Simulation summary

We ran MS0 on Na6OTe2(10-10) surface (P-3m1) (17.6 Å film) (remark: doubtful: it includes the strain energy of another functional's geometry) and found that its surface energy is 0.40 J/m2. When ordered Ta0.5Nb0.5Mo(110) surface (P4/mmm) (9.0 Å film) is calculated with HSE06 (remark: doubtful: it includes the strain energy of another functional's geometry), the surface energy is 2.90 J/m2. When the (10-10) surface of Y3NiGa3Si2 (P-62m) (5.9 Å film) is calculated with LDA (remark: doubtful: it includes the strain energy of another functional's geometry), the surface energy is 1.40 J/m2. When the (001) surface of Hf2Pt3 (I4/mmm) (21.8 Å film) is calculated with PET-OMAD-S (machine-learned potential), the surface energy is 1.95 J/m2. We ran HSE12 on CoNi5(110) surface (P4/mmm) (5.2 Å film) (remark: doubtful: it includes the strain energy of another functional's geometry) and found that its surface energy is 0.99 J/m2. When NiCu5(10-10) surface (P-3m1) (8.7 Å film) is calculated with HSE06 (remark: doubtful: it includes the strain energy of another functional's geometry), the surface energy is 1.48 J/m2. We ran PBEsol on Zr2PdAl(110) surface (P4/mmm) (6.4 Å film) and found that its surface energy is 1.73 J/m2. We ran LDA on TaRh(101) surface (P4/mmm) (18.2 Å film) (remark: doubtful: it includes the strain energy of another functional's geometry) and found that its surface energy is 2.72 J/m2.